Simulation summary

compound & symmetry & functional & anisotropic Eliashberg Tc [K] \\
\hline
Lu2AuN2 & I4/mmm & anisotropic Eliashberg theory in PBEsol & 0.0 \\
hexagonal ruthenium monoboride & P-6m2 & anisotropic Eliashberg theory in PBEsol & 0.0 \\
PaAsO & P4/nmm & anisotropic Eliashberg theory in PBEsol & 0.0 \\
tetragonal Zr4RhAs & I422 & anisotropic Eliashberg theory in PBEsol & 1.5 \\
L12 AgAu3 & Pm-3m & anisotropic Eliashberg theory in PBEsol & 0.0 \\
tetragonal Na2Au & I4/mcm & anisotropic Eliashberg theory in PBEsol & 0.0 \\
cubic Nb6PbSb & Pm-3 & anisotropic Eliashberg theory in PBEsol & 11.5 \\
BaCdGe & P-6m2 & anisotropic Eliashberg theory in PBEsol & 0.4 \\
tetragonal SrAu4Cd2 & I4/mmm & anisotropic Eliashberg theory in PBEsol & 0.0 \\
LuSbTe & P4/nmm & anisotropic Eliashberg theory in PBEsol & 0.0 \\
B2 CuBe & - & anisotropic Eliashberg theory in PBEsol & 0.0 \\
LiZnSi & F-43m & anisotropic Eliashberg theory in PBEsol & 1.0 \\